Task: estimate the DSH result for orthorhombic RbIO3 in Pmn21 (on the lattice of CsIO3).
Answer: strong optical absorption onset E_onset at 10 μm⁻¹ 5.686 eV, reflectivity at 589 nm 8.566 %, RI at 589 nm 1.828, optical constant k at λ = 589 nm 0.000, RI at 193 nm 2.515 and optical constant k at λ = 193 nm 0.735

Task: estimate the HSE06 result for tetragonal TlSb2O4Br in P4/mmm.
Answer: strong optical absorption onset E_onset at 10 μm⁻¹ 3.147 eV, reflectivity at 589 nm 18.50 %, RI at 589 nm 2.510, optical constant k at λ = 589 nm 0.000, RI at 193 nm 2.799 and optical constant k at λ = 193 nm 1.761

Task: estimate the r²SCAN result for Rb2NaScCl6 in Fm-3m.
Answer: strong optical absorption onset E_onset at 10 μm⁻¹ 4.737 eV, reflectivity at 589 nm 7.640 %, RI at 589 nm 1.764, optical constant k at λ = 589 nm 0.000, RI at 193 nm 2.003 and optical constant k at λ = 193 nm 0.584

Q: What does HSE06 give for hexagonal LiSrSb in P63/mmc?
A: The strong optical absorption onset E_onset at 10 μm⁻¹ is 2.569 eV, the reflectivity at 589 nm is 31.96 %, the RI at 589 nm is 3.581, the optical constant k at λ = 589 nm is 0.259, the RI at 193 nm is 1.217 and the optical constant k at λ = 193 nm is 1.991.

Task: estimate the r²SCAN result for tetragonal AgNbO3 in P4mm.
Answer: strong optical absorption onset E_onset at 10 μm⁻¹ 3.051 eV, reflectivity at 589 nm 21.59 %, RI at 589 nm 2.734, optical constant k at λ = 589 nm 0.052, RI at 193 nm 1.829 and optical constant k at λ = 193 nm 1.513

Task: estimate the WC result for tetragonal Na2PbOTe in P4/mmm.
Answer: strong optical absorption onset E_onset at 10 μm⁻¹ 0.802 eV, reflectivity at 589 nm 45.91 %, RI at 589 nm 4.236, optical constant k at λ = 589 nm 1.977, RI at 193 nm 1.371 and optical constant k at λ = 193 nm 1.569

Task: estimate the B3LYP result for tetragonal RbK2CuSe2 in I4/mmm.
Answer: strong optical absorption onset E_onset at 10 μm⁻¹ 4.410 eV, reflectivity at 589 nm 9.890 %, RI at 589 nm 1.917, optical constant k at λ = 589 nm 0.000, RI at 193 nm 1.870 and optical constant k at λ = 193 nm 1.591

Task: estimate the TASK result for hexagonal NaAgF2 in P63/mmc.
Answer: strong optical absorption onset E_onset at 10 μm⁻¹ 5.858 eV, reflectivity at 589 nm 4.040 %, RI at 589 nm 1.503, optical constant k at λ = 589 nm 0.000, RI at 193 nm 1.737 and optical constant k at λ = 193 nm 0.337

Q: What does TASK give for hexagonal NaAuF2 in P63/mmc?
A: The strong optical absorption onset E_onset at 10 μm⁻¹ is 2.723 eV, the reflectivity at 589 nm is 12.60 %, the RI at 589 nm is 2.099, the optical constant k at λ = 589 nm is 0.045, the RI at 193 nm is 1.546 and the optical constant k at λ = 193 nm is 0.513.